Calculated properties

HSE06 predicts that ordered SnS0.25Se0.375Te0.375 in Pmm2 has a calculated band gap of 0.25 eV.